Simulation summary

Crystal; Symmetry; Method; Ge 4p orbital occupancy per atom; DOS-weighted average of E − EF over occupied Ge 4p states [eV]
ScRh2Ge2; I4/mmm, no. 139; r2SCAN; 2.9; -4.12